Simulation summary

HSE06 run on 4H-silicon carbide, (As_{Si} + Ga_{Si}) complex finished: binding energy (positive if they attract) (Fermi level at the valence band's top) = 0.23 eV, binding energy (positive if they attract) (Fermi level at mid-gap) = 0.46 eV, binding energy (positive if they attract) (Fermi level at the conduction band's bottom) = 0.46 eV, binding energy (positive if they attract) (between neutral defects) = 3.37 eV
HSE06 run on CuInSe3Zr [Cmcm], V_{Zr} defect finished: transition level above valence band (0/-1) = 0.00 eV, transition level below conduction band (0/-1) = 0.79 eV, transition level above valence band (-1/-2) = 0.00 eV, transition level below conduction band (-1/-2) = 0.79 eV, transition level above valence band (-2/-3) = 0.00 eV, transition level below conduction band (-2/-3) = 0.79 eV
HSE06 run on Ge3O8Zn2 [P4_332], (100) facet, outermost layer a half-occupied layer of Zn, subsurface Ge3O8, 2 Zn, Ge3O8, 2 Zn, Ge3O8, 2 Zn and Ge3O8, from the bulk band edges finished: electron affinity = 3.78 eV
r2SCAN+U+rVV10 run on Cl7ITi3 [Cm] finished: nearest neighbours (Ti–Cl) = 2.41 Å, nearest neighbours (Ti–I) = 2.81 Å
r2SCAN+rVV10 with HSE06 band edges run on CdMgSe4Zn2 [I-42m], Li_{Zn} defect (remark: further charges may be stable) finished: unpaired electrons (charge 0) = 1, unpaired electrons (charge -1) = 0.00
r2SCAN run on Ti3O3N2 [Cmcm], neutral Ti vacancy, site 4c at 0 0.2 0.25, Ti-rich finished: change of net moment = 0.0 μB
r2SCAN+rVV10 run on S2Sb2Se [R-3m], (0001) facet, outermost layer S, subsurface Sb finished: surface energy = 0.15 J/m²
r2SCAN run on Ba3Lu4O9 [R3], neutral V_{Ba} defect, Wyckoff 3a, (x, y, z) = (0, 0, 0.58), Ba-rich chemical potentials finished: defect formation energy = 7.82 eV
HSE06 run on Sr2MgBiSb [Cmc21], Sb vacancy finished: transition level above valence band (+2/+1) = 0.35 eV, transition level below conduction band (+2/+1) = 0.83 eV, transition level above valence band (+1/0) = 1.16 eV, transition level below conduction band (+1/0) = 0.02 eV
r2SCAN run on AgAuCe [P-6m2] finished: magnetisation = 0.23 T, spin polarisation at Fermi level = 12 %
r2SCAN run on C49-titanium disilicide, (001) facet, outermost layer TiSi2, subsurface TiSi2 finished: work function = 4.49 eV [experiment: TiSi2 (Fddd): work function = 4 eV (approximate mid-value of reported values)]
r2SCAN run on Cu3La8O16 [P1], (01-1) facet, outermost layer La, subsurface O and O, from the bulk band edges finished: ionization potential = 3.37 eV
r2SCAN+rVV10 with HSE06 band edges run on CsNiCl3-type cesium cadmium bromide, V_{Cd} defect (remark: further charges may be stable) finished: transition level above valence band (+2/-1) = 0.44 eV, transition level below conduction band (+2/-1) = 3.68 eV, transition level above valence band (-1/-2) = 1.87 eV, transition level below conduction band (-1/-2) = 2.25 eV
r2SCAN run on As2CuZr6 [P-62m], (11-20) facet, outermost layer Zr, subsurface 2 Zr and, on the other side, outermost layer 2 Zr, subsurface CuAs2 finished: mean surface energy = 1.75 J/m², mean tensile surface stress averaged over directions = 2.0 N/m
r2SCAN+U run on Li3TiF6 [C2/c], (010) surface, ending in 3 Li over Li6F12 finished: filled surface states above valence top = 0.11 eV, empty surface states below conduction bottom = 0.23 eV, tensile surface stress averaged over directions = -0.2 N/m
r2SCAN+rVV10 with HSE06 band edges run on BeK4P2 [R-3m], Si_{P} defect, growth conditions giving the lowest defect formation energy finished: formation energy with Fermi level in mid gap = 0.97 eV